Simulation summary

We ran OFR2 on Zn substituting for Al in YIrAl4Si2 (P4/mmm) (1 in 16) (remark: doubtful: it includes the strain energy of another functional's geometry) and found that its energy of substitution is 0.3 eV.